First-principles data

Task: estimate the r²SCAN result for Cu₅AgNi₂ [C2/m, monoclinic] ((010) biaxial strain, ε = -1%).
Answer: volume 11.8 Å³/atom

Task: estimate the SCAN result for ordered Ta₀.₅Nb₀.₅C [P6̄m2, hexagonal].
Answer: formation energy -0.54 eV/atom

Q: What does GGA-PBEsol give for CrNiNa₂F₇ [Imma, orthorhombic] ((001) biaxial strain, ε = -1.5%)?
A: The net magnetic moment is 0.45 μB/atom.

Task: estimate the HSE result for AuV₂ [C2/m, monoclinic] ((100) biaxial strain, ε = -0.5%).
Answer: calculated band gap 0.00 eV

Task: estimate the r²SCAN+rVV10 result for C₁₈H₁₂N₄ [P1̄, triclinic].
Answer: mean electron effective mass 1.65 m_e

Q: What does EAM (force field) give for CoAl2 [Fm-3m] (remark: without LO-TO splitting)?
A: The highest zone-center phonon frequency is 253 cm-1.

Task: estimate the MACE-MPA-0 (machine-learned potential) result for InNiCo₂ [P4/mmm, tetragonal] (remark: doubtful: it relaxed to a cell whose proportions differ from the given one's by over 8%).
Answer: elastic constant C44 98.70 GPa and Poisson's ratio (Hill average) 0.325

Task: estimate the MACE-MPA-0 (machine-learned potential) result for rocksalt chromium monocarbide ((001) biaxial strain, ε = -1%) (remark: without LO-TO splitting).
Answer: highest zone-center phonon frequency 267 cm-1

Q: What does HSE06+D3(BJ) give for C₄₆H₄₄N₆S₂ [P1̄, triclinic] (remark: doubtful: it includes the strain energy of another functional's geometry)?
A: The formation energy is 0.01 eV/atom.

Task: estimate the rVV10 result for C20H28I2O4 [P21/c] (remark: doubtful).
Answer: volume 10.0 Å³/atom

Q: What does PET-OMat-S+D3(BJ) (machine-learned potential) give for InGeS₃ [C2/m, monoclinic]?
A: The formation energy is -0.48 eV/atom.

Task: estimate the r²SCAN+rVV10 result for Bi₂Cd₄O [I4/mmm, tetragonal] (fixed Ca₄Bi₂O cell).
Answer: density of states within about 0.2 eV of the Fermi level 0.370 states/eV per atom